DFT results

| Formula | Symmetry | Functional | Result |
|---|---|---|---|
| Ba$_{4}$Ca$_{5}$Se$_{3}$Te$_{6}$ | C2 | rev-vdW-DF2 | hole mass (harmonic mean over directions) 0.324 m_e |
| Hf$_{3}$S$_{3}$Se$_{2}$Te | R3 | LDA | hole mass (harmonic mean over directions) 0.247 m_e |
| Ag$_{3}$NaS$_{4}$Zr | P$\bar{4}$3m | r²SCAN | hole mass (harmonic mean over directions) 0.773 m_e; shear modulus (Hill average) 13.13 GPa; Young's modulus (Hill average) 34.98 GPa; elastic constant C11 63.70 GPa; elastic constant C12 20.33 GPa; elastic constant C44 9.27 GPa |
| HgSSe$_{2}$Zn$_{2}$ | Cm | GGA-PBEsol | hole mass (harmonic mean over directions) 0.142 m_e; shear modulus (Hill average) 24.26 GPa; Young's modulus (Hill average) 64.55 GPa; Poisson's ratio (Hill average) 0.331; longitudinal speed of sound in a polycrystal 3.919 km/s |